hybrid DFT (HSE06) run on Si4O5N2 on Si(001), added F atom (bonded to 2 Si at 1.67 to 2.03 Å with an angle of 146°; 0.3 Å into the amorphous Si4O5N2 from the interface) at an O vacancy with added F (charge +1; 0.3 Å into the amorphous Si4O5N2 from the interface) in a stack (remark: one small model of the interface) finished: net charge on F from ground-state IAO population analysis = -0.48 e